compound; symmetry; theory; magnetic moment [μB per atom]
trigonal FeGa2S4; -; r²SCAN+rVV10; 0.00
Fe5Si; P-3m1; r²SCAN+rVV10; 2.07